We ran r2SCAN meta-GGA on Ba5Pd6Ge6 (Im-3m) and found that its formation energy from the elements is -0.72 eV atom⁻¹.

When MgPd2Ga5 (Immm) is calculated with r2SCAN meta-GGA, the reflectivity at 450 nm is 65 %, the reflectivity at 550 nm is 66 %, the reflectivity at 633 nm is 71 % and the reflectivity at 650 nm is 71 %.

When Ti5Ge4 (Pnma) is calculated with r2SCAN meta-GGA, the 3d-projected electron count per Ti site in the occupied bands is 3.0, the occupied Ti 3d band center relative to the Fermi level is -1.75 eV, the 4s-projected electron count per Ge site in the occupied bands is 1.4, the occupied Ge 4s band center relative to the Fermi level is -9.20 eV, the 4p-projected electron count per Ge site in the occupied bands is 3.1 and the occupied Ge 4p band center relative to the Fermi level is -3.22 eV.

We ran r²SCAN+rVV10 on Sr(H2PO2)2 (C2/c) and found that its elastic modulus c46 is -3.7 GPa.